Within r²SCAN+rVV10, Ge2InSbSe5 [R3m] (remark: doubtful: differences from other cells or methods may come from unequal k-meshes, smearings or other settings; without LO-TO splitting) is found to have a highest phonon wavenumber at q = 0 (without LO–TO splitting) of 225 cm^-1.

orthorhombic Li<sub>3</sub>NbSe<sub>2</sub>Te<sub>2</sub> [Cmm2] was studied in HSE06 (remark: without LO-TO splitting), where its highest phonon wavenumber at q = 0 (without LO–TO splitting) equals 391 cm^-1.

Within PBEsol, cubic Cs<sub>2</sub>SiCl<sub>6</sub> [Fm-3m] (remark: without LO-TO splitting) is found to have a highest phonon wavenumber at q = 0 (without LO–TO splitting) of 408 cm^-1.

rhombohedral La<sub>2</sub>NiZn [R3m] was studied in MACE-MPA-0 (machine-learned potential) (remark: doubtful: it relaxed to a cell whose proportions differ from the given one's by over 8%; without LO-TO splitting), where its highest phonon wavenumber at q = 0 (without LO–TO splitting) equals 154 cm^-1.

orthorhombic ordered GaP<sub>0.25</sub>As<sub>0.25</sub>Sb<sub>0.5</sub> [Pmm2] (+0.75% [010] uniaxial strain) was studied in PBEsol (remark: without LO-TO splitting), where its highest phonon wavenumber at q = 0 (without LO–TO splitting) equals 318 cm^-1.

Hg2Zn2Se3Te [Cm] (-1.2% biaxial strain in the (001) plane) was studied in PET-MAD-S 1.6 (machine-learned potential) (remark: without LO-TO splitting), where its highest phonon wavenumber at q = 0 (without LO–TO splitting) equals 215 cm^-1.

Within MACE-MPA-0+D3(BJ) (machine-learned potential), rhombohedral Cd<sub>4</sub>SnTe<sub>5</sub> [R3m] (fixed Cd<sub>4</sub>ZnTe<sub>5</sub> cell) (remark: without LO-TO splitting) is found to have a highest phonon wavenumber at q = 0 (without LO–TO splitting) of 175 cm^-1.

monoclinic Mg<sub>2</sub>CdI<sub>6</sub> [C2/m] was studied in rVV10 (remark: without LO-TO splitting), where its highest phonon wavenumber at q = 0 (without LO–TO splitting) equals 227 cm^-1.

tetragonal ordered Ba<sub>0.5</sub>Sr<sub>0.5</sub>F<sub>2</sub> [P4/mmm] was studied in SevenNet-l3i5 (machine-learned potential) (remark: without LO-TO splitting), where its highest phonon wavenumber at q = 0 (without LO–TO splitting) equals 329 cm^-1.

Within r2SCAN, monoclinic Ag<sub>3</sub>TaS<sub>2</sub>Te<sub>2</sub> [C2] (fixed Ag<sub>3</sub>BiS<sub>2</sub>Te<sub>2</sub> cell) (remark: without LO-TO splitting) is found to have a highest phonon wavenumber at q = 0 (without LO–TO splitting) of 384 cm^-1.

trigonal LaInCN<sub>2</sub>O<sub>2</sub> [P3m1] was studied in SevenNet-l3i5 (machine-learned potential) (remark: without LO-TO splitting), where its highest phonon wavenumber at q = 0 (without LO–TO splitting) equals 2096 cm^-1.

Within r2SCAN, cubic TiIrP [F-43m] (remark: without LO-TO splitting) is found to have a highest phonon wavenumber at q = 0 (without LO–TO splitting) of 294 cm^-1.